| formula | system | method | result |
|---|---|---|---|
| the product complex of the gas-phase ligand exchange Ir(cod)Cp + Al(CH3)3 → Ir(CH3)(cod) + Al(CH3)2Cp | singlet; cod: 1,5-cyclooctadiene | ωB97X-D3(BJ) | entropy relative to the separated reactants at 298 K and 1 bar -199.9 J/(mol K); internuclear distance R(Ir–Al) of the additional bond between the two reactant fragments 2.46 Å; bond order (Mayer) of the additional Ir···Al bonding interaction between the reactants 0.54; Hirshfeld charge of the first reactant fragment 0.18 e |
| gas-phase NbH2Cl3···SiH4 adduct formed prior to ligand exchange to NbH3Cl2 and SiH3Cl | in the singlet electronic state | ωB97X-D3(BJ) | entropy relative to the separated reactants at 298 K and 1 bar -136.3 J/(mol K); internuclear distance R(Nb–Si) of the additional bond between the two reactant fragments 3.24 Å; bond order (Mayer) of the additional Nb···Si bonding interaction between the reactants 0.20; Hirshfeld charge of the first reactant fragment -0.07 e |
| pre-reactive complex for the protonolysis reaction Al(CH3)3 + CH3CH2OH → Al(CH3CH2O)(CH3)2 + CH4 in the gas phase | in the singlet electronic state | ωB97X-D3(BJ) | entropy relative to the separated reactants at 298 K and 1 bar -160.4 J/(mol K); Hirshfeld charge of the first reactant fragment -0.30 e |
| intermediate of the gas-phase oxidative addition Rh(EtCp) + H2S → RhH(EtCp)(SH) | S = 1, with both the original and the newly formed bonds | ωB97X-D3(BJ) | entropy relative to the separated reactants at 298 K and 1 bar -147.2 J/(mol K); Hirshfeld charge of the first reactant fragment -0.03 e; sum of atomic spin populations over the first reactant 1.87 |
| the reactant complex of the gas-phase ligand exchange Cu(acac)2 + AlI3 → Cu(acac)I + Al(acac)I2 | doublet; acac: acetylacetonate | ωB97X-D3(BJ) | entropy relative to the separated reactants at 298 K and 1 bar -185.7 J/(mol K); Hirshfeld charge of the first reactant fragment 0.30 e; sum of atomic spin populations over the first reactant 1.00 |
| pre-reactive complex for the protonolysis reaction Mo(NH2)F5 + NH3 → Mo(NH2)2F4 + HF in the gas phase | in the singlet electronic state | ωB97X-D3(BJ) | entropy relative to the separated reactants at 298 K and 1 bar -157.0 J/(mol K); Hirshfeld charge of the first reactant fragment -0.26 e |
| gas-phase MoO(CH3)Cl3···Al(CH3)3 adduct formed prior to ligand exchange to MoO(CH3)2Cl2 and Al(CH3)2Cl | in the singlet electronic state | ωB97X-D3(BJ) | entropy relative to the separated reactants at 298 K and 1 bar -168.0 J/(mol K); Hirshfeld charge of the first reactant fragment 0.25 e |
| reactant complex of the gas-phase insertion MoHCp(CO)3 + SiF2 → Mo(SiHF2)Cp(CO)3 | in the singlet electronic state | ωB97X-D3(BJ) | entropy relative to the separated reactants at 298 K and 1 bar -156.1 J/(mol K); Hirshfeld charge of the first reactant fragment 0.15 e |
| pre-reactive complex for the protonolysis reaction WO(OH)F3 + H2O → WO(OH)2F2 + HF in the gas phase | in the singlet electronic state | ωB97X-D3(BJ) | entropy relative to the separated reactants at 298 K and 1 bar -156.1 J/(mol K); Hirshfeld charge of the first reactant fragment -0.20 e |
| the reactant complex of the gas-phase ligand exchange GaF3 + SiCl(CH3)3 → GaClF2 + SiF(CH3)3 | singlet | ωB97X-D3(BJ) | entropy relative to the separated reactants at 298 K and 1 bar -146.4 J/(mol K); Hirshfeld charge of the first reactant fragment -0.32 e |
| product complex in the ReF5 + CH3F abstraction channel of the gas-phase ReF6 + CH3 reaction | spin triplet | ωB97X-D3(BJ) (ωB97X-V for some structures) | entropy relative to the separated reactants at 298 K and 1 bar -117.2 J/(mol K) |
| product complex of the gas-phase ligand exchange Co(Me-amd)2 + SiH2Cl2 → Co(Me-amd)Cl + SiH2ClN(C(CH3)(NCH3))(CH3) | quartet; Me-amd: N,N'-dimethylacetamidinate | ωB97X-D3(BJ) | entropy relative to the separated reactants at 298 K and 1 bar -176.8 J/(mol K); Hirshfeld charge of the first reactant fragment 0.25 e; sum of atomic spin populations over the first reactant 2.89 |
| the product complex of the gas-phase abstraction Ru(C2H5)Cp(CO)2 + F → Ru(CH3CH)Cp(CO)2 + HF | doublet | ωB97X-D3(BJ) | entropy relative to the separated reactants at 298 K and 1 bar -105.4 J/(mol K); Hirshfeld charge of the first reactant fragment 0.26 e; sum of atomic spin populations over the first reactant 0.94 |
| intermediate of the gas-phase oxidative addition Ru(Me-amd)2(CO) + HI → RuH(Me-amd)2I(CO) | singlet, with both the old and the new bonds; Me-amd: N,N'-dimethylacetamidinate | ωB97X-D3(BJ) | entropy relative to the separated reactants at 298 K and 1 bar -165.6 J/(mol K); Hirshfeld charge of the first reactant fragment 0.24 e |
| pre-reactive complex for the protonolysis reaction Hf(OH)Cl3 + H2O → Hf(OH)2Cl2 + HCl in the gas phase | in the singlet electronic state | ωB97X-D3(BJ) | entropy relative to the separated reactants at 298 K and 1 bar -134.3 J/(mol K); Hirshfeld charge of the first reactant fragment -0.20 e |
| the reactant complex of the gas-phase ligand exchange VOCl3 + AlH(CH3)2 → VH(O)Cl2 + Al(CH3)2Cl | singlet | ωB97X-D3(BJ) | entropy relative to the separated reactants at 298 K and 1 bar -175.0 J/(mol K); internuclear distance R(V–Al) of the additional bond between the two reactant fragments 2.70 Å; bond order (Mayer) of the additional V···Al bonding interaction between the reactants 0.26; internuclear distance R(O–Al) of the additional bond between the two reactant fragments 1.91 Å; bond order (Mayer) of the additional O···Al bonding interaction between the reactants 0.56; Hirshfeld charge of the first reactant fragment -0.16 e |
| the product complex of the gas-phase ligand exchange SiCl3CH3 + Al(CH3)3 → SiCl2(CH3)2 + Al(CH3)2Cl | singlet | ωB97X-D3(BJ) | entropy relative to the separated reactants at 298 K and 1 bar -161.3 J/(mol K); internuclear distance R(Cl–Al) of the additional bond between the two reactant fragments 2.54 Å; bond order (Mayer) of the additional Cl···Al bonding interaction between the reactants 0.35; Hirshfeld charge of the first reactant fragment -0.01 e |
| intermediate of the gas-phase ligand exchange Rh(EtCp)(cod) + Al(CH3)3 → Rh(CH3)(cod) + Al(EtCp)(CH3)2 | singlet, with both the old and the new bonds; cod: 1,5-cyclooctadiene | ωB97X-D3(BJ) | entropy relative to the separated reactants at 298 K and 1 bar -201.1 J/(mol K); internuclear distance R(Rh–Al) of the additional bond between the two reactant fragments 2.66 Å; bond order (Mayer) of the additional Rh···Al bonding interaction between the reactants 0.23; Hirshfeld charge of the first reactant fragment 0.20 e |
| pre-reactive complex for the protonolysis reaction MoI4 + HCOOH → Mo(HCOO)I3 + HI in the gas phase | spin triplet | ωB97X-D3(BJ) | entropy relative to the separated reactants at 298 K and 1 bar -147.5 J/(mol K); Hirshfeld charge of the first reactant fragment -0.15 e; sum of atomic spin populations over the first reactant 1.96 |
| intermediate of the gas-phase oxidative addition Ir(C2H4)(acac) + CH4 → IrH(C2H4)(acac)(CH3) | singlet, with both the old and the new bonds; acac: acetylacetonate | ωB97X-D3(BJ) | entropy relative to the separated reactants at 298 K and 1 bar -136.8 J/(mol K); Hirshfeld charge of the first reactant fragment -0.11 e |
| the reactant complex of the gas-phase silylation Cu(iPr-amd) + Si2Cl6 → Cu(SiCl3) + SiCl3N(C(CH3)(NCH(CH3)2))(CH(CH3)2) | singlet; iPr-amd: N,N'-diisopropylacetamidinate | ωB97X-D3(BJ) | entropy relative to the separated reactants at 298 K and 1 bar -206.1 J/(mol K); Cu–Cl bond length for the shorter additional bond between the two reactants 2.25 Å; Mayer bond order of the shorter additional Cu-Cl bond between the two reactants 0.52; Cu–Cl bond length for the longer additional bond between the two reactants 2.51 Å; MBO(Cu–Cl) for the longer additional inter-reactant bond 0.26; Hirshfeld charge of the first reactant fragment 0.35 e |
| product complex of the gas-phase abstraction Ti(N(CH3)2)2Cl2 + OH → Ti(CH3NCH2)(N(CH3)2)Cl2 + H2O | doublet state | ωB97X-D3(BJ) | entropy relative to the separated reactants at 298 K and 1 bar -133.9 J/(mol K); internuclear distance R(Ti–O) of the additional bond between the two reactant fragments 2.21 Å; bond order (Mayer) of the additional Ti···O bonding interaction between the reactants 0.38; Hirshfeld charge of the first reactant fragment 0.01 e; sum of atomic spin populations over the first reactant 0.99 |
| reactant complex of the gas-phase ligand exchange Ni(CH2CHCH2)Cp + Ga(CH3)3 → Ni(CH3)Cp + Ga(CH2CHCH2)(CH3)2 | in the singlet electronic state | ωB97X-D3(BJ) | entropy relative to the separated reactants at 298 K and 1 bar -182.8 J/(mol K); Hirshfeld charge of the first reactant fragment 0.11 e |
| product complex for the gas-phase ligand-exchange reaction MoO2I2 + TiCl4 → MoO2ClI + TiCl3I | in the singlet electronic state | ωB97X-D3(BJ) | entropy relative to the separated reactants at 298 K and 1 bar -173.7 J/(mol K); internuclear distance R(O–Ti) of the additional bond between the two reactant fragments 1.87 Å; bond order (Mayer) of the additional O···Ti bonding interaction between the reactants 0.76; Hirshfeld charge of the first reactant fragment 0.09 e |
| reactant complex of the gas-phase oxidative addition Rh(C2H4)(acac) + HF → RhH(C2H4)(acac)F | singlet; acac: acetylacetonate | ωB97X-D3(BJ) | entropy relative to the separated reactants at 298 K and 1 bar -135.1 J/(mol K); Hirshfeld charge of the first reactant fragment -0.05 e |
| product complex for the gas-phase ligand-exchange reaction MoF5 + AlI3 → MoF4I + AlFI2 | doublet state | ωB97X-D3(BJ) | entropy relative to the separated reactants at 298 K and 1 bar -176.9 J/(mol K); internuclear distance R(Mo–I) of the additional bond between the two reactant fragments 2.84 Å; bond order (Mayer) of the additional Mo···I bonding interaction between the reactants 0.71; internuclear distance R(F–Al) of the additional bond between the two reactant fragments 1.77 Å; bond order (Mayer) of the additional F···Al bonding interaction between the reactants 0.65; Hirshfeld charge of the first reactant fragment -0.25 e |
| the product complex of the gas-phase ligand exchange WH3(O)Cl + SiH4 → WH4(O) + SiH3Cl | singlet | ωB97X-D3(BJ) (ωB97X-V for some structures) | entropy relative to the separated reactants at 298 K and 1 bar -140.4 J/(mol K) |
| the reactant complex of the gas-phase protolysis Rh(hfac)(CO)2 + HN(CH3)2 → Rh(N(CH3)2)(CO)2 + Hhfac | singlet; Hhfac: hexafluoroacetylacetone (enol), hfac: hexafluoroacetylacetonate | ωB97X-D3(BJ) | entropy relative to the separated reactants at 298 K and 1 bar -161.7 J/(mol K); Hirshfeld charge of the first reactant fragment -0.25 e |
| entrance-channel complex of the gas-phase Pt(CH3)2(CO)2 + OH → Pt(CH2)(CH3)(CO)2 + H2O abstraction | doublet state | ωB97X-D3(BJ) | entropy relative to the separated reactants at 298 K and 1 bar -125.9 J/(mol K); internuclear distance R(Pt–O) of the additional bond between the two reactant fragments 2.19 Å; bond order (Mayer) of the additional Pt···O bonding interaction between the reactants 0.66; Hirshfeld charge of the first reactant fragment 0.27 e; sum of atomic spin populations over the first reactant 0.56 |
| product complex for the gas-phase ligand-exchange reaction InCl3 + In(CH3)3 → In(CH3)Cl2 + In(CH3)2Cl | in the singlet electronic state | ωB97X-D3(BJ) | entropy relative to the separated reactants at 298 K and 1 bar -172.9 J/(mol K); internuclear distance R(Cl–In) of the additional bond between the two reactant fragments 2.59 Å; bond order (Mayer) of the additional Cl···In bonding interaction between the reactants 0.45; Hirshfeld charge of the first reactant fragment -0.16 e |
| pre-reactive complex for the protonolysis reaction MoO2(NH2)Cl + NH3 → MoO2(NH2)2 + HCl in the gas phase | in the singlet electronic state | ωB97X-D3(BJ) | entropy relative to the separated reactants at 298 K and 1 bar -143.7 J/(mol K); Hirshfeld charge of the first reactant fragment -0.23 e |
| the product complex of the gas-phase ligand exchange SiBr2(CH3)2 + Al(CH3)3 → SiBr(CH3)3 + Al(CH3)2Br | singlet | ωB97X-D3(BJ) | entropy relative to the separated reactants at 298 K and 1 bar -167.7 J/(mol K); internuclear distance R(Br–Al) of the additional bond between the two reactant fragments 2.63 Å; bond order (Mayer) of the additional Br···Al bonding interaction between the reactants 0.38; Hirshfeld charge of the first reactant fragment 0.06 e |